[optB88-vdW] β-BaP2Zn2, (101) surface, 3.8 Å film: CBM depth below vacuum = 3.81 eV